Simulation summary

Q: What does band alignment (HSE06, as a correction to r2SCAN+rVV10) give for 2H-LiNbS2(0001) (P6_3/mmc) (against: TiO2)?
A: The HSE06 conduction band minimum of the most stable surface referenced to the rutile TiO2 CBM is 4.07 eV, the energy barrier for hole transfer from rutile-phase TiO2 calculated with HSE06 is -6.21 eV and the limiting carrier injection barrier from rutile TiO2 (HSE06) is -6.21 eV.

Task: estimate the r²SCAN result for the titanium nickel silicide TiNi2Si2 (I4/mmm) (remark: the magnetic order is undecided).
Answer: largest local moment 0.12 Bohr magnetons, magnetic polarization J 0.07 T, absolute DOS spin polarization at EF 15 % and magnetic energy difference ΔE = E_other − EFM (lowest-energy other order) 1 meV per magnetic atom

Task: estimate the r2SCAN+rVV10 result for LaAsSe (P4/nmm).
Answer: atomic volume 25 A^3/atom

Q: What does r²SCAN give for the Cs-Au-Sn compound CsAu3Sn4 (P-3m1)?
A: The crystallographic density Dx is 8.70 g cm⁻³, the cohesion energy is 3.18 eV per atom and the density of states at the Fermi level is 0.363 per eV per atom.

Task: estimate the PBEsol result for Si: silicon with 3 Si removed, in charge state −2, structure 710c4a.
Answer: energy difference ΔE with respect to the starting configuration -1.70 eV

Task: estimate the r²SCAN result for LuAlO3 (Pnma).
Answer: computed band gap 6.8 eV

Q: What does r²SCAN give for Zr2As3Se (P4/nmm)?
A: The atomic volume is 20 A^3/atom.

When LaCoO3 (phase not stated) is measured, the saturation moment per atom is 0.14 μB (film, 10 K, epitaxially strained on LSAT(111)).
Task: estimate the r2SCAN+U result for rhombohedral LaCoO3.
Answer: magnetization M 0.0 μ_B/atom

Q: What does band alignment in G0W0 (on r2SCAN's bands) give for Be9Te6Se2Br2(001) (Pmm2)?
A: The IP (G0W0) is 6.53 eV and the G0W0 electron affinity of the most stable surface is 3.29 eV.

Q: What does r²SCAN give for the (0001) facet of hafnium sulfide Hf2S (P6_3/mmc)?
A: The E_surf is 1.5 J m-2.

Task: estimate the HSE result for InAlSiSe4 (I222).
Answer: computed minimum direct band gap 3.28 eV, crystallographic density Dx 3.90 g cm⁻³ and E_compound − E_competing phases 22 meV per atom

Q: What does r²SCAN give for K2ZnP2O6 (P-42_1m)?
A: The computed minimum direct band gap is 5.28 eV.

Q: What does r²SCAN give for Tc2Al2GeSi (C2)?
A: The atomic volume is 14 A^3/atom.

Q: What does r²SCAN give for LaCoGe (P4/nmm) (no spin)?
A: The crystallographic density Dx is 7.25 g cm⁻³, the cohesion energy is 4.72 eV per atom and the density of states at the Fermi level is 0.732 per eV per atom.

Q: What does the study of a defect in HSE06 (on r2SCAN+rVV10's structures) give for interstitial H in PbHfSe3 (Pnma)?
A: The EC − ED (HSE06) is 0.45 eV, the HSE06 defect acceptor level above the VBM is 1.12 eV and the deepest defect level from the nearest band edge (HSE06) is 0.45 eV.

Q: What does RPBE give for the (0001) facet of platinum silver germanide Pt17Ag8Ge3 (R32)?
A: The E_ads(O) from RPBE is 2.50 eV, the RPBE adsorption energy of OOH is 4.37 eV and the DFT-RPBE adsorption energy of atomic oxygen minus that of OOH is -1.88 eV.